Q: What does r2SCAN+rVV10 give for the added Co atom (originally bonded to 4 Cl) carrying 2 Me2amd (the surface has 2 Cl fewer; Me2amd = N,N'-dimethylacetamidinate) on CoCl2(10-14) with one added CoCl2 unit (1.49 nm² cell) (remark: another spin state is close in energy)?
A: The Bader charge of the Co atom is 1.09 e, the total Bader charge of the ligands is -0.76 e, the outward displacement of the Co atom is 0.55 Å, the length of the Co atom's shortest bond to the surface is 2.41 Å and the number of the Co atom's remaining bonds to the surface is 1.

Q: What does r2SCAN meta-GGA give for Co(Cd) in zinc-blende CdS in F-43m?
A: The Bader charge of the Co atom (defect charge +1) is 1.08 e and the Bader charge of the Co atom (defect charge 0) is 0.99 e.